Calculated properties

crystal	space group	theory	distance to the next valence band [eV]
KAg2NbBr8	#2	r2SCAN+rVV10	0.48
Cs8H3Br4Cl	#166	r2SCAN+rVV10	0.00
Li4PbGeO6	#5	DFT (r2SCAN)	0.03
NaCO2Cl	#12	DFT (r2SCAN)	0.00